Calculated properties

r2SCAN run on Hf2FeRh in No. 123 finished: mean interband ε2 from 800 to 2500 nm = 26
r2SCAN+U+rVV10 run on Cu2Fe2Br7 in No. 15 finished: nearest neighbours (Cu–Br) = 2.39 Å, nearest neighbours (Fe–Br) = 2.41 Å
r2SCAN run on La2PtAu2 in No. 12 finished: computed band gap = 0.00 eV
r2SCAN run on CaAg2Sb2 in Cmcm finished: wavelength (dip in reflectance) = 470 nm, reflectance (dip in reflectance) = 37 %
r2SCAN+U run on huntite-type YFe3(BO3)4 in R32 finished: electron density of states mass = 20 m_e, effective density of conduction states at 300 K = 2.3e+21 per cm³, distance to the next conduction band of its spin = 0.00 eV, hole mass = 3.6 m_e, hole density of states mass = 3.6 m_e, effective density of valence states at 300 K = 1.7e+20 per cm³
r2SCAN+rVV10 run on RbLuMnSe3 in No. 63 finished: nearest neighbours (Mn–Se) = 2.47 Å, nearest neighbours (Lu–Se) = 2.82 Å, nearest neighbours (Rb–Se) = 3.43 Å
r2SCAN run on PdSe in P42/m finished: plasma frequency = 0.52 eV, rms Fermi velocity = 2.07 ×10⁵ m/s, resistivity times mean free path = 458 ×10⁻¹⁶ Ω m², lowest plasma frequency = 0.51 eV, highest plasma frequency = 0.53 eV, resistivity times mean free path along best axis = 412 ×10⁻¹⁶ Ω m²
r2SCAN+rVV10 run on Li2HgPuCl8 in No. 10 finished: electron density of states mass = 9.0 m_e, effective density of conduction states at 300 K = 6.7e+20 per cm³, distance to the next conduction band of its spin = 0.20 eV, distance to the conduction bottom of the other spin = 1.09 eV, hole mass = 2.8 m_e, hole density of states mass = 3.6 m_e